Simulation summary

Ti6Si2As (space group P-62m) / OFR2 / mean atomic volume 15.6 Å^3/atom